Calculated properties

Compound	Symmetry	Case	Functional	Remark	Result
cubic radium thallium tantalum oxide (Ra2TlTaO6)	Fm-3m	-	r2SCAN	-	volume 15 Å³/atom
rhombohedral gallium bismuth telluride (GaBiTe2)	R-3m	(10-10) facet, 7.6 Å thick film	r2SCAN	-	ionization energy 4.8 eV
orthorhombic Zr6NO2	Pnnm	neutral N-site vacancy, 36-atom supercell, referenced to the pure elements	LDA	doubtful: it includes the strain energy of another functional's geometry	defect formation energy 4.9 eV
Y2BiTe	R-3m	(11-20) surface, 10.9 Å film	PBEsol	-	work function 3.3 eV
monoclinic Mg-Ir-Zn compound Mg2IrZn2	C2/c	In substitutional on Zn, sublattice concentration 1/12	LDA	-	density of states within about 0.4 eV of the Fermi level 0.344 states/eV per atom
ε-InSe	P-6m2	Mo substituting for Se (site 1 of 2), 1 in 16	r2SCAN	-	net spin moment of the cell 4 μB; largest spin moment on one atom 3.215 μB
hexagonal MoSi2C3	P6_3mc	N substitutional on C (next to 3 Mo and 1 Si), sublattice concentration 1/24	r2SCAN	-	substitution energy -1.4 eV
tetragonal cadmium zinc telluride (Cd3Zn2Te5)	I-4m2	(100) facet, 8.9 Å thick film	HISS	-	ionization energy 6.0 eV
tetragonal Fe-Pt-Pd-Ni compound Fe5Pt2PdNi2	P4mm	Mo substitutional on Fe (next to 4 Fe and 8 Ni), 20% Mo substitution	r2SCAN	-	lattice constant a 2.674 Å; lattice constant c 18.45 Å; mean distance from the doped site to its 12 nearest neighbours 2.658 Å; change in volume per atom 2.637 %
Ti2MoAl	P4/mmm	-	r2SCAN+SOC	-	density of states within about 0.2 eV of the Fermi level 0.620 states/eV per atom; mean Fermi velocity 3.773 10⁵ m/s
Ni2BiSbP2	P21	-	PET-OMat-S (machine-learned potential)	-	energy of formation -0.2 eV/atom
TiTaCu2Ge4	P4mm	-	r2SCAN	-	lattice constant a 3.661 Å; lattice constant c 8.903 Å
monoclinic Zr5TeS3	Cm	-	r2SCAN	-	density 5.818 g/cm³; mean distance to the nearest neighbour 2.672 Å; lattice constant a 14.59 Å; lattice constant b 3.630 Å; lattice constant c 9.954 Å; β of the conventional cell 132.6 °
BeCN2	-	(100) film, thickness: approx. 9 Å, indexing: ordered cell, substitution: Ge for outermost C	LDA	-	ionization energy 5.1 eV
TiNbCN	I41md	(110) surface, 7.7 Å film	PBEsol	-	computed band gap 0.0 eV
ZrTeS4	-	Sb substituting for S (next to 2 Te and 1 Zr) in a sheet, 1 in 48	r2SCAN	doubtful: the cells may differ in a second way, such as a distortion that only some of them made, so their differences needn't come from the stated change	lattice constant a 3.769 Å; lattice constant b 6.608 Å; height between the outermost atoms 3.595 Å; mean distance from the doped site to its 3 nearest neighbours 3.003 Å; change in area per atom 0.942 %
rhombohedral LaH2I	R-3m	-	r2SCAN+rVV10	-	mean electron mass 1.85 m_e
monoclinic NbMo2Se4Te2	Cm	-	r2SCAN+D3(BJ)	-	lattice constant a 13.44 Å; lattice constant b 3.447 Å; lattice constant c 10.24 Å; density 6.971 g/cm³; mean distance to the nearest neighbour 2.582 Å; β of the conventional cell 120.7 °
half-Heusler LuPtSb	F-43m	-	HSE06	-	computed widest gap near the Fermi level 0.440 eV; computed gap between filled and empty levels 0.440 eV
tetragonal Y-Pd-Al compound YPd5Al2	I4/mmm	-	PBEsol	-	volume 15 Å³/atom
cubic yttrium nitride (Y4N3)	Pm-3m	O substitutional on N, sublattice concentration 1/24	BLYP	doubtful: it includes the strain energy of another functional's geometry	substitution energy -2.6 eV
monoclinic rubidium aluminum sulfide (RbAlS2)	C2	-	PBEsol	-	lattice constant a 12.20 Å; lattice constant b 7.181 Å; lattice constant c 5.822 Å
trigonal Hf2TaS5Te	P3m1	P substitutional on S (site 4 of 5), sublattice concentration 1/20	PET-MAD-S 1.6 (machine-learned potential)	doubtful: it includes the strain energy of another functional's geometry	substitution energy 2.5 eV
Co2AuSe4	I41/amd	Cl substituting for Se, 1 in 16	SG4	doubtful: it includes the strain energy of another functional's geometry	substitution energy 0.3 eV